Computed values

Formula; Symmetry; System; Functional; Remark; Result
amorphous Ga-Zn-O with Ga:Zn = 5:1; -; "H atom (of a hydroxyl; nearest O at 0.988 and 2.84 Å; its O has Ga at 1.87 Å (which has 4 O), Ga at 1.91 Å (4 O); H at 1.53 Å) at two interstitial H from a split H2 (charge 0; as one H on metal and a hydroxyl; the metals nearest to either H are Ga at 1.6 Å, Ga at 2.4 Å, Ga at 2.5 Å, Zn at 2.8 Å and Ga at 3.0 Å)"; LAK on r2SCAN geometries; "such values missed their lab check, which had only other elements; a learned potential made the glass"; "²H quadrupole coupling constant C_Q 0.232 MHz; EFG asymmetry parameter η 0.12"
gaseous RuH2Cl2; -; name: dichlorodihydridoruthenium; binary-encounter-Bethe (BEB) theory on Hartree-Fock orbitals with an ωB97M-V threshold; not checked against measurements; "⟨σ_ion v⟩ for Maxwellian electrons at kT_e = 2 eV 1.6e-16 m³/s; ⟨σ_ion v⟩ for Maxwellian electrons at kT_e = 3 eV 1.7e-15 m³/s"
monoclinic gallium(III) oxide; -; Be_Ga–Al_Ga complex, charge -1, on the Ga site with 6 O at 1.94 to 2.07 Å and the Ga site with 4 O at 1.84 to 1.87 Å, atom: Be with 4 O at 1.64 to 1.84 Å, part of the defect; HSE06 ΔSCF on r2SCAN geometries; such values missed their lab check, which had only other elements; Be 1s core-level binding energy shift relative to substitutional Be on the Ga site in charge state -1 0.03 eV
cleavage of the In–N bond by aqueous HF₂⁻ in the InF₂(H₂O)-NHIn(OH)₂(H₂O) cluster model of InN; -; 3 further explicit waters, etchant at 1 mol/L, a path on which the metal first binds the new group; PBE0-D3(BJ)/SMD//B3LYP-D4; "this method missed its lab check; includes the metal's uptake of water; the metal may hold too few waters; forms with a further bridge, which can be much lower, were left out"; "G(reactant complex) − G(separated reactants) at 25 °C -48.1 kJ mol⁻¹; relative Gibbs free energy of TS1 (In-F bond making, In-O bond breaking, 25 °C, separated reactants = 0) -14.7 kJ mol⁻¹; free energy at 25 °C of the intermediate with the bond unbroken and a new non-aqua ligand on the metal centre, relative to the isolated reactants -59.9 kJ mol⁻¹; ΔG‡ of the second TS (In–N scission with H transfer, 25 °C) measured from the separated reactants 5.9 kJ mol⁻¹; product-complex free energy at 25 °C, referenced to the free reactants -64.3 kJ mol⁻¹"
aqueous cleavage of the Si-Si bond of SiF3-SiH2CH3 (a cluster model of carbon-doped silicon) by HF; -; 3 further explicit waters, etchant at 1 mol/L, associative path; DLPNO-CCSD(T)/CBS//B3LYP-D4 plus ωB97M-V/SMD solvation; this method missed its lab check; "G(reactant complex) − G(separated reactants) at 25 °C 29.2 kJ mol⁻¹; Gibbs free energy difference ΔG at 25 °C of transition state 1 (Si-F formation accompanied by H transfer) with respect to the sum of the isolated reactants 34.0 kJ mol⁻¹; Gibbs energy of the addition intermediate at 25 °C measured from the isolated reactants 22.6 kJ mol⁻¹; free energy of the second transition state (Si–Si bond breaking, 2 hydrogen transfers) with respect to the isolated reactants at 25 °C 140.1 kJ mol⁻¹; product-complex free energy at 25 °C, referenced to the free reactants -102.1 kJ mol⁻¹"
boron nitride (BN); F4̄3m; Fe_B, charge -1, spin 2, about D2d symmetry, nucleus: N with 4 B at 1.56 to 1.59 Å, 3.0 Å from the atom with the most spin, mean of 8 alike; PBEsol on HSE06 geometries; not a gapped ground state in this method; "a_iso(¹⁴N) 0.56 MHz; ¹⁴N anisotropic hyperfine constant b (A∥ = a + 2b) 0.20 MHz; ¹⁴N quadrupole coupling constant e²qQ/h -0.20 MHz; spin-up minus spin-down electron count in the atom's Voronoi cell 0.007 electrons"
ZnTe (space group F-43m) doped with N to 1.1×10²¹ cm⁻³ (6.25% substitution of Te); -; periodic array of neutral dopants, at the undoped r2SCAN+rVV10 lattice, no spin-orbit coupling; DFT-r2SCAN; not checked against measurements; number of free holes contributed by each dopant atom 1
beta-silicon nitride; -; vanadium dopant on a Si site, charge 0, spin 1/2, about Cs symmetry, nucleus: V with 4 N at 1.84 to 1.87 Å, part of the defect and with the most spin; r2SCAN on HSE06 geometries; "transition-metal guests' couplings missed their lab check; the orbital term is left out, and may be large"; "isotropic part of the ⁵¹V A tensor -43.4 MHz; vanadium-51 axial hyperfine parameter b (with A∥ = a + 2b) 88.9 MHz"
NH₂NH on Me-amd-precovered Ir(111) (2.5 Me-amd/nm²); -; 1.61 nm² cell, Me-amd: N,N'-dimethylacetamidinate; optB88-vdW//rev-vdW-DF2; the same calculation in rev-vdW-DF2 missed its lab check on clean surfaces; energy of formation from NH₃(g) and H₂(g) 0.94 eV
AlAs (space group F-43m) doped with C to 1.4×10²¹ cm⁻³ (6.25% substitution of Al); -; periodic array of neutral dopants, at the undoped r2SCAN lattice, no spin-orbit coupling; DFT-r2SCAN; not checked against measurements; "total moment μ_tot per dopant 0.70 Bohr magnetons; C magnetic moment 0.10 Bohr magnetons; spin moment on the atoms adjacent to C 0.14 Bohr magnetons"
alpha-Al2O3; R-3c; La on Al's site next to Zr on Al's site, charge -1, spin 1, about C1 symmetry, nucleus: Zr with 6 O at 2.08 to 2.24 Å, part of the defect and with the most spin; r2SCAN on HSE06 geometries; not checked against measurements; quadrupole interaction constant eQV_zz/h for zirconium-91 -37.7 MHz
bare Cu2O(111); -; reaction TiCl4 → TiCl3* + Cl* (dissociative adsorption), 1.24 nm² cell; RPBE//r2SCAN+rVV10; "not checked against measurements; includes a rearrangement of the surface; other bonds change too"; reactant adsorption energy (negative if bound) -1.31 eV
Ta₄N₅; I4/m; Mg impurity, rich limits set by the pure elements or spontaneous vacancies, ignoring other compounds; RPBE on r2SCAN geometries; "not checked against measurements; this route is in doubt"; "equilibrium Ea for interstitial diffusion from the ground-state site, Ta-rich 4.38 eV; equilibrium Ea for interstitial diffusion from the ground-state site, N-rich 6.02 eV"
ZnSnO₃ in the amorphous state; -; one H2O molecule; rev-vdW-DF2 on r2SCAN+rVV10 geometries; "not checked against measurements; a learned potential made the glass; for the intact gas, which may also react with the glass; in some cells the energy may include a settling of the glass, or a lower site may be missing"; median over 3 cells of the minimum solution energy (relative to the free gas, negative if bound) -0.38 eV
cleavage of the Ti–O bond by aqueous HF₂⁻ in the Ti(OH)₃-OTi(OH)₃ cluster model of TiO₂; -; 6 further explicit waters, etchant at 1 mol/L, a path on which the metal first binds the new group; ωB97M-V/SMD//B3LYP-D4; "this method missed its lab check; includes the metal's uptake of water; the metal may hold too few waters; forms with a further bridge, which can be much lower, were left out"; "Eel(reactant complex) − Eel(separated reactants) -95.1 kJ mol⁻¹; electronic energy of the first transition state (Ti-F bond formation) relative to the separated reactants -89.9 kJ mol⁻¹; first-intermediate electronic energy (after the metal binds a new group other than water, before bond cleavage) referenced to the reactants at infinite separation -132.0 kJ mol⁻¹; E_elec of the Ti–F bond-forming transition state TS2 relative to the sum of the isolated reactant energies -108.9 kJ mol⁻¹; relative electronic energy of intermediate 2 with the bond uncleaved and a new ligand other than water at the metal center (separated reactants = 0) -146.8 kJ mol⁻¹; ΔEel of the Ti–O bond-breaking transition state TS3 vs. separated reactants -116.6 kJ mol⁻¹"
SiCl₂I₂(ads) → SiClI₂(ads) + Cl(ads) on HfSi(210) (Si termination, b < c < a setting); -; -; harmonic transition-state theory on r2SCAN+rVV10//rev-vdW-DF2; "the same calculation in rev-vdW-DF2 missed its lab check on barriers; it probably has a faster way to split"; "300 °C reverse rate constant per site at unit coverages, log10(k/s⁻¹) -0.5; log10 of the reactive uptake coefficient per gas-surface collision at T = 300 °C 0.0"
pristine anatase TiO₂(101); -; "surface Ti atom (bonded to 5 O, and to S of the adsorbate; 0.7 Å below the adsorbate-free surface's top heavy atom) beside intact adsorbed H2S, coverage 0.86 per nm²"; r2SCAN ΔSCF on r2SCAN+rVV10 geometries; "its lab check passed, but had no case like this; its calibration, in a metal, may not carry over; less sure for a transition metal in a compound"; EB(Ti 2p3/2) (adsorbate-free surface E_vac = 0, calibrated to one experimental line) 463.33 eV
amorphous In-Ga-Zn-O (In:Ga:Zn = 3:2:1); -; "In atom (with a share of the trapped electrons; neighbours O at 2.11, 2.11, 2.21, 2.45 and 2.50 Å; nearest metal Ga at 3.05 Å; 3.49 Å from the defect) at interstitial H (charge -1; as a hydroxyl; nearest metals Ga at 2.5 Å, In at 2.7 Å, In at 2.9 Å, In at 2.9 Å and In at 3.0 Å)"; DFT-r2SCAN; "not checked against measurements; a learned potential made the glass; it may ionize in a larger cell; metals trap two of the electrons, and in HSE06 such forms are almost never as stable as charge +1; includes a lasting rearrangement of the glass; without the cell's charged background, about 0.2 eV higher per unit of positive charge; with the core hole its sign may differ"; "In 1s XPS binding energy shift (initial-state approximation) referenced to the mean of all In sites in the defect-free film 0.16 eV; initial-state indium 1s core-electron binding energy minus that of the same atom without the defect 0.49 eV"
alpha-cristobalite SiO₂ (101) surface carrying 4.9 × 10¹⁴ single silanols/cm²; -; "band of the symmetric Hf-O stretch of O bonded to C and Hf (mixed with the O-C stretch of CH3 bonded to O; one mode per cell) at the reacting site after the step O-Hf(OMe)3* + H2S → O-Hf(OMe)2(SH)* + MeOH (earlier: Hf(OMe)4 monomer binds at O-H and loses OMe as MeOH), 1.6 nm² cell"; DFT-PBEsol; the product may have lower forms; average length of the bonds undergoing the stretching vibration 1.921 Å
cubic yttria; -; Hf_Y–Hf_Y complex, charge -1, spin 1/2, on the Y site with 6 O at a mean 2.28 Å and the Y site with 6 O at a mean 2.28 Å, about C1 symmetry, nucleus: O with 4 Y at 2.23 to 2.27 Å, 4.42 Å from the atom with the most spin; DFT-HSE06; -; "¹⁷O HFC principal value Aii (lowest in magnitude) -10.2 MHz; ¹⁷O principal hyperfine coupling constant (middle by magnitude) -10.5 MHz; ¹⁷O principal hyperfine coupling constant (largest in magnitude) -20.0 MHz; A_iso^core(¹⁷O) 2.00 MHz"
fluorinated monoclinic HfO2(-111), with 18.3 F per nm², after adding 3.1 HF per nm²; -; one impact of a neutral 25 eV Ar atom, incident along the normal, aimed at a point 0.1 Å from the highest Hf atom, on a line that passes 0.82 Å from F 1.7 Å above the top and 0.10 Å from Hf at the top, slab at 0 K, depths below the host's highest atom, negative above it; r2SCAN molecular dynamics; one trajectory, not a mean; "depth of the projectile at t = 1.2 fs -4.85 Å; depth of the projectile at t = 7.1 fs -4.20 Å; depth of the projectile at t = 13 fs -3.56 Å; depth of the projectile at t = 20.4 fs -2.85 Å; depth of the projectile at t = 29.5 fs -2.23 Å; depth of the projectile at t = 39.8 fs -1.73 Å"
MgO; Fm-3m; Ga on Mg's site next to N on O's site, charge +1, spin 1/2, about C2v symmetry, nucleus: O with 6 Mg at 2.10 to 2.14 Å, 2.92 Å from the atom with the most spin, mean of 2 alike; DFT-HSE06; -; "¹⁷O HFC principal value Aii (lowest in magnitude) -3.12 MHz; ¹⁷O principal hyperfine coupling constant (middle by magnitude) -3.13 MHz; ¹⁷O principal hyperfine coupling constant (largest in magnitude) -28.2 MHz; A_iso^core(¹⁷O) 6.84 MHz"
F monomer on Al(100); -; -; transition-state theory on RPBE with r2SCAN+rVV10's prefactor; "the same calculation in r2SCAN+rVV10 missed its lab check on barriers; only a scale, as the barrier is under 3 kT"; "Γ_hop per path in the easiest direction at 250 °C 7.2e+11 s⁻¹; Γ_hop per path in the easiest direction at 400 °C 1.3e+12 s⁻¹"
an O vacancy near the interface of amorphous ZrO2 on amorphous Al2O3; -; 5.4 Å into the amorphous ZrO2 from interface 1; HISS; "one site in one model; a metastable level in HSE06; the glass itself may hold the carrier; a lower structure may be missing; the same calculation in HSE06 missed its lab check"; (+2/+1) charge transition level above the a-ZrO₂ VBM 4.86 eV
amorphous In-Zn-O with In:Zn = 2:1; -; metal with a share of the trapped electrons at an O vacancy (charge 0); LAK ΔSCF on r2SCAN geometries; "not checked against measurements; a learned potential made the glass; some sites may ionize in a larger cell; some sites aren't minima in HSE06; some sites include a lasting rearrangement of the glass"; In 3d XPS binding-energy shift from the element's average in the defect-free film (mean over the 3 sites 5-fold coordinated by O) -0.43 eV
pre-reaction complex of the gas-phase ligand exchange WH₂Cl₃ + BH₃ → WH₃Cl₂ + BH₂Cl; -; doublet; ωB97X-D3(BJ); -; "distance between the B and Cl atoms that become bonded in the reaction 3.57 Å; Mayer bond order (MBO) of the B–Cl bond created during the reaction 0.00"
Ti(NH3)CpCl adsorbed on N/Ti-terminated TiN(100); -; -; optB88-vdW//rev-vdW-DF2; the same calculation in rev-vdW-DF2 missed its lab check; energy of formation from Ti(s), CH₄(g), HCl(g), NH₃(g) and H₂(g) 1.37 eV
a single In adatom on Mo(100); -; -; r2SCAN+rVV10; "this method missed its lab check on barriers; the slab's magnetism may be an artefact"; "surface migration energy by the hopping mechanism, easiest direction 0.812 eV; exchange-mechanism migration barrier of the adatom at the surface 1.343 eV"
bare Ge(100) slab with p(2×2) dimer buckling; -; Si atom (bonded to H and 3 C) of intact adsorbed SiHMe3, coverage 0.78 per nm²; PBEsol ΔSCF on r2SCAN+rVV10 geometries; not checked against measurements; core-level Si 2p3/2 binding-energy shift (relative to Si bonded to H and 3 C in gaseous SiHMe3) -0.52 eV
amorphous In-Ga-Zn-O (In:Ga:Zn = 1:4:1); -; "O atom (bonded to 3 Ga; 3.29 Å from the defect) at an O vacancy holding two H (charge +2; as one H on metal and a hydroxyl; the missing O was bonded to 2 Ga and 1 Zn; nearest metals Ga at 1.9 Å, Ga at 2.2 Å, Zn at 2.6 Å, Ga at 3.0 Å and Ga at 3.6 Å)"; DFT-r2SCAN; "not checked against measurements; a learned potential made the glass; without the cell's charged background, about 0.2 eV higher per unit of positive charge; with the core hole its sign may differ"; "O 1s XPS binding energy shift (initial-state approximation) referenced to the mean of all O sites in the defect-free film 0.74 eV; initial-state oxygen 1s core-electron binding energy minus that of the same atom without the defect 0.16 eV"
In₂O₃ in the amorphous state; -; O atom (neighbours In at 2.01 Å (which has 6 O), In at 2.10 Å (5 O), In at 2.14 Å (6 O)), defect-free, quenched sample 5, 1 eV broadening, energy scale calibrated to ZnO's measured peak; LAK with a full core hole on r2SCAN geometries; "such values missed their lab check; a learned potential made the glass"; "O K-edge XANES onset energy at σ = 0.25 Mb 531.43 eV; absorption-weighted mean photon energy ⟨E⟩ at the O K edge from 528 to 548 eV 538.15 eV; E_peak (O K-edge XAS, peak 1 of 2) 533.7 eV; O K-edge absorption peak energy (2nd of 2 peaks) 536.0 eV"
fluorinated m-HfO₂(1̄11), F areal density 18.3 × 10¹⁴ cm⁻²; -; "reaction Hf* + F* + SiH4(g) → HfH* + SiH3F(g) at a top Hf atom (originally bonded to 6 F; already out on the surface, 6.3 Å from its lattice site), in a rebuilt form of the surface, 1.31 nm² cell"; rev-vdW-DF2//r2SCAN+rVV10; "not checked against measurements; the surface has many rebuilt forms, and lower ones may exist; the surface is metastable, as it has a lower form"; ΔE of ligand uptake 1.23 eV